Computed values

Calculations on AuNiPdSn [No. 216] with r2SCAN yield a volume-normalised absorption cross-section of a small spherical particle in water over 400–700 nm of 22 μm²/μm³ and a volume-normalised absorption cross-section of a small spherical particle in water over 700–1350 nm of 7.6 μm²/μm³.
Calculations on Al₃IrNi₂Ti₃ [No. 189] with r2SCAN yield a volume-normalised absorption cross-section of a small spherical particle in water over 400–700 nm of 12 μm²/μm³ and a volume-normalised absorption cross-section of a small spherical particle in water over 700–1350 nm of 3.7 μm²/μm³.
With r²SCAN+rVV10, we obtain for GaLaSb₂ [No. 191] a volume-normalised absorption cross-section of a small spherical particle in water over 400–700 nm of 16 μm²/μm³ and a volume-normalised absorption cross-section of a small spherical particle in water over 700–1350 nm of 5.0 μm²/μm³.
With r2SCAN, we obtain for Ca2Rh2ZnSn3 [Cm] a volume-normalised absorption cross-section of a small spherical particle in water over 400–700 nm of 21 μm²/μm³ and a volume-normalised absorption cross-section of a small spherical particle in water over 700–1350 nm of 7.1 μm²/μm³.